DFT-PBE predicts that monoclinic aluminum niobate (#12) has a calculated smallest direct gap of 3.801 eV.
WC predicts that L12 MnNi3 (Pm-3m) has a net magnetic moment of 1.2 μB/atom. Measurements on it find a saturation moment per atom of 1.02 μB (atomically ordered).